Calculated properties

At the r2SCAN level, strontium magnesium niobate (Sr3MgNb2O9) (#164) shows a magnetic moment of 0.0 μB per atom.

At the a calculation of effective masses (r²SCAN on HSE06's structure, without spin-orbit coupling) level, CuScTe2 (#186) shows a mean hole mass of 0.381 mₑ, a density-of-states mass of the electrons of 3.339 mₑ, an electron mass in the lightest direction of 0.56 mₑ, an electron mass in the heaviest direction of 3.18 mₑ, an electrons' distance to the next band at their edge of 0.10 eV and a density-of-states mass of the holes of 0.597 mₑ.

According to r2SCAN, LiCaPdH3 (#194) has a density of 3.66 g/cm³, an energy above competing phases of 64 meV/atom and a cohesive energy of 2.97 eV/atom.

According to r²SCAN with spin-orbit coupling, Sr2Ga3SnH3 (P3m1) has a share of the conduction edge's spins on one axis in r2SCAN of 94 %, a spin splitting at the conduction edge in r2SCAN of 1 meV, a spin splitting at the valence edge in r2SCAN of 0.000 meV, a Rashba coefficient of the conduction edge in r2SCAN of 0.12 eV Å and a Rashba coefficient of the valence edge in r2SCAN of 0.01 eV Å.